First-principles data

## Ti2AlC on GaSb(110)
r2SCAN with HSE06 band edges results
remark: this method failed a lab check: a barrier's change between two contacts on one III–V crystal; this method failed a lab check: a barrier's change between two nitrides or other such compounds on Si or Ge
electron injection barrier: 0.27 eV
hole injection barrier: 0.27 eV